Simulation summary

1. zinc blende GeSi, substitutional indium on the germanium site (In_{Ge}), ordered model, q = -1: GGA-PBEsol onsite force constant Φ_ii of the indium atom along any direction 10.4 eV/Å²
2. 4H-silicon carbide, substitutional indium on the carbon site (In_{C}), 4H structure, defect on C_h with net charge +1 and 2 unpaired electrons: HSE06 hybrid DFT (remark: its small supercell probably lowers the symmetry; from a small supercell, whose images affect the defect strongly) smallest eigenvalue of the on-site force-constant matrix of In 16.4 eV/Å², middle eigenvalue of the on-site force-constant matrix of In 16.5 eV/Å², maximum principal value of the onsite force-constant tensor Φ_ii of the indium atom 24.6 eV/Å²